DFT results

| Crystal | Space group | Method | E_f [eV atom⁻¹] |
|---|---|---|---|
| LuSc₃C₂Cl₄ | #6 | HSE06+D3(BJ) | -1.8 |